DFT results

[optB88-vdW//rev-vdW-DF2] reaction MoCp(CO)2(NO)(g) + 2 O3(g) → Mo(s) + 3 CO2(g) + HCN(g) + 3 CO(g) + 2 H2(g) (remark: this method missed its lab check, putting depositions too far uphill): ZPE-uncorrected reaction energy (electronic energies only) = -11.85 eV, ΔrG at 200 °C, pi = 1 bar for every gas = -16.33 eV, ΔrG at 300 °C, pi = 1 bar for every gas = -17.16 eV, ΔrG at 400 °C, pi = 1 bar for every gas = -17.99 eV
[harmonic transition-state theory on rev-vdW-DF2] the reaction Zr(N(CH3)2)4* → Zr(N(CH3)2)3* + N(CH3)2* on Si-terminated ZrSi2(021) (axes c < a < b) (remark: this method missed its lab check on barriers): log10 of the forward rate coefficient in s⁻¹ at 200 °C = 9.7, log10 of the forward rate coefficient in s⁻¹ at 300 °C = 10.3, log10 of the forward rate coefficient in s⁻¹ at 400 °C = 10.7, log10 kb (s⁻¹ per site, unit coverages) at 300 °C = 1.0, common logarithm of the reaction probability per molecule striking the surface from the gas at 300 °C = 0.0
[ωB97M(2) with measured sublimation enthalpies] reaction 5 Al(C2H5)3(g) + TaBr5(g) → Ta(s) + 5 Al(C2H5)2Br(g) + 5/2 C2H4(g) + 5/2 C2H6(g) (remark: the same calculation in ωB97M-V missed its lab check): enthalpy of reaction at 298 K = -2.11 eV
[scalar-relativistic CCSD(T)] isolated neutral C–Kr diatomic system, state: lowest found, energy reference: free atoms (remark: not checked against measurements): pair interaction energy at an interatomic distance of 0.9 Å = 72.33 eV, pair interaction energy at an interatomic distance of 1 Å = 45.16 eV, pair interaction energy at an interatomic distance of 1.1 Å = 28.19 eV, pair interaction energy at an interatomic distance of 1.2 Å = 17.70 eV, pair interaction energy at an interatomic distance of 1.3 Å = 11.23 eV, pair interaction energy at an interatomic distance of 1.4 Å = 7.225 eV
[rev-vdW-DF2//r2SCAN+rVV10] bare Cu(111) surface, reaction Ru(tmm)(CO)3 → Ru(tmm)(CO)2* + CO* (Ru(tmm)(CO)3 = tricarbonyl(trimethylenemethane)ruthenium) at a full inhibitor layer of methanesulfonic acid (bound by MeSO3H → CH3SO3* + ½ H2; 5.4 per nm²), 1.48 nm² periodic slab model (remark: not checked against measurements; a higher saddle may lie on the way; a surface atom is drawn up, over an unknown barrier; an unconfirmed saddle; the inhibitors move aside, over an unknown barrier; the reference layer relaxed to a lower form): transition-state energy relative to the separated reactants = 1.58 eV, activation barrier from the adsorbed state = 2.00 eV, ETS(inhibited) − ETS(uninhibited), each at its best site = 1.65 eV
[r2SCAN+rVV10] CF₂ on an otherwise clean Ru(0001) surface, coverage 0.99 × 10¹⁴ cm⁻², molecular state: E_def,surf = 0.13 eV, distortion energy of the adsorbate, E_dist,ads = 0.28 eV, interaction energy of adsorbate and substrate frozen in their adsorbed geometries = -3.31 eV, nonlocal dispersion contribution to the adsorption energy = -0.25 eV, adsorption-induced change in zero-point energy = 0.05 eV, ω_max of the adsorbate (harmonic) = 1054 cm-1
[r2SCAN ΔSCF on r2SCAN+rVV10 geometries] (101) face of alpha-cristobalite SiO₂ carrying 4.9 hydroxyls per square nanometre as single silanols, O atom (in C8H21HfO4; bonded to C and Hf; one of 3 alike) of reacted Hf(OEt)4 (turned into C8H21HfO4 (with H from the slab, on O)), adsorbed at an areal density of 0.61/nm² (remark: not checked against measurements; other products may be lower): core-level O 1s binding-energy shift (relative to O bonded to C and Hf in gaseous Hf(OEt)4) = -0.47 eV, initial-state part of the O 1s shift (relative to O bonded to C and Hf in gaseous Hf(OEt)4) = 0.13 eV, final-state (screening) part of the O 1s shift (relative to O bonded to C and Hf in gaseous Hf(OEt)4) = -0.60 eV
[LAK + defect scattering theory] monoclinic AlCu [C2/m, No. 12], Cu on the Al site, Al sublattice 4i, first neighbor Cu, first-neighbor distance 2.43 Å, cell choice β = 125° (remark: not checked against measurements): direction-averaged residual resistivity per atomic percent in the dilute limit = 3.13 μΩ cm per at.%
[DD-PBE0] nitrogen substituting for oxygen in amorphous indium gallium zinc oxide (In:Ga:Zn = 2:1:2), original O-site coordination: 1 Zn + 2 In at 1.98, 2.08 and 2.09 Å, respectively (remark: a learned potential made the glass; not checked against measurements, and a related check on crystals missed; a single hole may be bound too weakly; one site in one model): effective Hubbard correlation energy U of the defect = 0.40 eV
[transition-state theory on rev-vdW-DF2//r2SCAN+rVV10] bare Pt(111) surface, reaction Ru(tmm)(CO)3 → Ru(tmm)(CO)2* + CO* (Ru(tmm)(CO)3 = tricarbonyl(trimethylenemethane)ruthenium) at a full inhibitor layer of bis(dimethylamino)dimethylsilane (bound by SiMe2(NMe2)2 → SiC6H17N2* + ½ H2; 1.2 per nm²), 1.67 nm² supercell, gas pressure 10 Pa (remark: not checked against measurements; with estimated vibrations): log10(net TOF / s⁻¹) at 150 °C, without competing reactions = 4.2, log10(net TOF / s⁻¹) at 250 °C, without competing reactions = 4.2, log10(net TOF / s⁻¹) at 350 °C, without competing reactions = 4.1
[B2GP-PLYP-D3(BJ)//ωB97X-D3(BJ)] gas-phase dissociative electron attachment e⁻ + SiMe2(NH2) → SiMe(NH2) + CH3⁻ (remark: not checked against measurements): reaction threshold energy from thermochemistry at 0 K = 2.12 eV
[harmonic transition-state theory on r2SCAN+rVV10//rev-vdW-DF2] reaction cyclo[CH(CH₂CH₃)CH₂CH₂CH₂CH₂]* → cyclo[C(CH₂CH₃)CH₂CH₂CH₂CH₂]* + H* on Al-terminated RuAl(100) (remark: the same calculation in rev-vdW-DF2 missed its lab check on barriers): log10 of the forward rate coefficient in s⁻¹ at 200 °C = -4.0, log10 of the forward rate coefficient in s⁻¹ at 300 °C = -1.2, log10 of the forward rate coefficient in s⁻¹ at 400 °C = 0.8, log10 kb (s⁻¹ per site, unit coverages) at 300 °C = 2.9, common logarithm of the reaction probability per molecule striking the surface from the gas at 300 °C = -13.1
[harmonic transition-state theory on r2SCAN+rVV10//rev-vdW-DF2] elementary step CH₂CCH* → CH₂* + CHC* on Si-terminated RhSi(011) in the MnP structure (b < a < c setting) (remark: the same calculation in rev-vdW-DF2 missed its lab check on barriers): log10 of the forward rate coefficient in s⁻¹ at 200 °C = -4.9, log10 of the forward rate coefficient in s⁻¹ at 300 °C = -1.7, log10 of the forward rate coefficient in s⁻¹ at 400 °C = 0.6, log10 kb (s⁻¹ per site, unit coverages) at 300 °C = 3.5
[PBEsol ΔSCF on r2SCAN+rVV10 geometries] am-Al₂O₃ with a surface F concentration of 7.2 at./nm², C atom (in C2H6Al; bonded to 3 H and Al; one of 2 alike) of reacted AlMe3 (split into C2H6Al (on F) and CH3 (on Al)), adsorbed at an areal density of 0.90/nm² (remark: its lab check passed, but had no case like this; one small patch, and a learned potential made the glass; the surface is metastable, as it has a lower form; other products may be lower): C 1s binding energy (referenced to the vacuum level of the adsorbate-free surface, calibrated to one measured line) = 289.77 eV
[optB88-vdW//rev-vdW-DF2] TaBr5 adsorbed on Al-terminated Al3Ta(110) precovered with 7.2 Br per nm², 1.4 nm² cell (remark: the same calculation in rev-vdW-DF2 missed its lab check on clean surfaces; the surface itself rearranges; may include a further rebuilding of the surface): energy of adsorption (negative = exothermic) = -0.65 eV
[HSE06 on r2SCAN+rVV10 geometries] a free-standing (111) film of 3 cation layers cut from monoclinic (P21/c) HfO2, with 4 × (O replaced by 2 F) on each face per 49 Å² cell (remark: not checked against measurements): surface formation energy (mean of both faces, relative to the crystal and free HF and H2O at 0 K) = -0.65 J/m^2, relative energy (references: monoclinic P21/c bulk, free HF and free H₂O, 0 K) = -329.9 meV per cation, reaction energy relative to the bare film per O replaced by 2 F, consuming HF and releasing H₂O (negative if favorable) = -1.503 eV, absolute vacuum-level difference between the two surfaces = 0.00 eV, ionisation energy change ΔIE from the bare film (bulk band-edge reference, two-face average) = 2.54 eV
[PBEsol on HSE06 geometries] 4H-SiC [P63mc], B on C's site next to B on Si's site, 4H polytype, charge -1, spin 1/2, on the hexagonal site of Si and the quasi-cubic site of C, about Cs symmetry, nucleus: B with 3 C at 1.69 to 1.70 Å, part of the defect, 2.05 Å from the atom with the most spin: isotropic component of the boron-11 hyperfine interaction = 11.0 MHz, axial part b of the boron-11 hyperfine tensor (where A∥ = a + 2b) = 14.2 MHz, ¹¹B nuclear quadrupole coupling eQV_zz/h = 1.53 MHz, atomic spin population (Voronoi partitioning) = 0.180 electrons
[HSE06 + Boltzmann transport with a constant mean free path] cubic SnSc₃C [Pm3̄m, No. 221], DFT-r2SCAN optimised crystal structure (remark: the same calculation in r2SCAN missed its lab check): ordinary RH at 295 K (low-field limit, negative if electron-like) = -3.78 ×10⁻¹⁰ m³/C
[LAK ΔSCF on r2SCAN geometries] amorphous In-Zn oxide (In:Zn = 1:1), metal atom (of those within 4 Å) whose 1s level changes most at an O vacancy (charge +2) (remark: not checked against measurements; a learned potential made the glass; without the cell's charged background, about 0.2 eV higher per unit of positive charge; some sites aren't minima in HSE06; some sites include a lasting rearrangement of the glass): mean shift in In 3d core-electron binding energy (ΔCEBE) across 7 sites where the atom is indium, measured from that element's average in the defect-free film = 0.10 eV, lowest In 3d binding energy shift among 7 In sites with respect to the In average in the defect-free film = -0.26 eV, highest In 3d core-level shift among 7 In sites, relative to the mean In 3d binding energy of the defect-free film = 0.35 eV
[scalar-relativistic ωB97M-V] isolated neutral He–Xe diatomic system, lowest state identified, atoms colliding head-on, vs. initial relative kinetic energy (remark: the same calculation in r2SCAN missed its lab check on noble gases' repulsion below 80 eV): internuclear separation at closest approach for E = 1 eV = 2.147 Å, internuclear separation at closest approach for E = 3 eV = 1.808 Å, internuclear separation at closest approach for E = 10 eV = 1.404 Å, internuclear separation at closest approach for E = 30 eV = 1.030 Å, internuclear separation at closest approach for E = 100 eV = 0.717 Å, internuclear separation at closest approach for E = 300 eV = 0.4853 Å
[r2SCAN+rVV10] bare C54 TiSi₂(001) surface, reaction [C4H9O3P]* + Ru(tmm)(CO)3 → [C4H9O3P]Ru(tmm)(CO)2* + CO (Ru(tmm)(CO)3 = tricarbonyl(trimethylenemethane)ruthenium) at a full inhibitor layer of butylphosphonic acid (bound by BuPO3H2 → PC4H10O3* + H*; 3.8 per nm²), 1.57 nm² periodic slab model (remark: the slab has a lower form): TS bond length of the reacting Ru–O pair = 3.14 Å, TS bond length of the reacting Ru–C pair = 3.15 Å
[DFT (r2SCAN)] amorphous InGaZnO4 (cooled at 270 K/ps), O atom (bonded to 2 In, 1 Ga and 1 Zn; 3.50 Å from the defect) at interstitial H (charge -1; as a hydroxyl; nearest metals Zn at 2.2 Å, Zn at 2.3 Å, In at 2.5 Å, In at 2.6 Å and In at 2.7 Å) (remark: not checked against measurements; a learned potential made the glass; metals trap two of the electrons, and in HSE06 such forms are almost never as stable as charge +1; includes a lasting rearrangement of the glass; without the cell's charged background, about 0.2 eV higher per unit of positive charge; with the core hole its sign may differ): ΔEB(O 1s, initial state) with respect to the pristine-film O average = 0.05 eV, O 1s BE shift (initial state only, same atom, defective minus pristine) = 0.16 eV
[hybrid DFT (HSE06)] beta-gallium oxide, substitutional Ge impurity at the Ga site adjacent to a vacancy on the Ga sublattice, charge -1, spin 1/2, on the Ga site with 4 O at a mean 1.84 Å and the Ga site with 4 O at a mean 1.84 Å, about Cs symmetry, nucleus: Ge with 6 O at 1.84 to 1.95 Å, part of the defect, 3.82 Å from the atom with the most spin (remark: this charge is never the stable one): CQ(⁷³Ge) = 42.1 MHz, asymmetry of the EFG tensor = 0.32, atomic spin population (Voronoi partitioning) = 0.000 electrons
[scalar-relativistic r2SCAN] an isolated pair of neutral Cs atoms, lowest electronic state found: HOMO energy at 1.4 Å = -2.50 eV, HOMO energy at 1.5 Å = -2.84 eV, HOMO energy at 1.6 Å = -2.86 eV, HOMO energy at 1.8 Å = -3.01 eV, HOMO energy at 2 Å = -2.72 eV, HOMO energy at 2.2 Å = -2.56 eV